Na2TaNbO6 (R3) / GGA-PBEsol / electron effective mass m* 0.61 m0
Y3Ni13B2 (P6/mmm) / GGA-PBE / cell volume per atom 12.8 Å³ per atom